- Hf3 O8 Zr1 (space group Pmm2, #25): HSE06@PBE calculated minimum direct band gap 6.455 eV
- Mg4 N4 Zr1 (space group P-43m, #215), (001) biaxial strain, ε∥ = +1.5%, ε⊥ = 0: PBE0@PBE calculated minimum direct band gap 4.354 eV
- SnO2 (space group P42/nmc): LDA+U calculated minimum direct band gap 1.122 eV [lab value: SnO2 (P42/mnm): band gap = 3.47 eV (298 K)]
- HfZrSiGeO8 (space group I-4m2), +3.6% biaxial strain in the (001) plane: HSE06@PBE calculated minimum direct band gap 6.384 eV
- Al4 As2 P1 Sb1 (space group I-4, #82), under biaxial strain of +2.4% in the (001) plane: PBE+D3(BJ) calculated minimum direct band gap 0.913 eV
- Se2 Si1 (space group Ibam, #72), under biaxial strain of -1.5% in the (100) plane: HSE06@PBE calculated minimum direct band gap 2.598 eV
- CsGeI3 (space group R3m): HSE06@PBE calculated minimum direct band gap 1.050 eV [lab value: band gap = 1.6 eV]
- TiNF (space group F-43m), on the lattice of ZrNF: GW (G0W0 from PBE) calculated minimum direct band gap 2.821 eV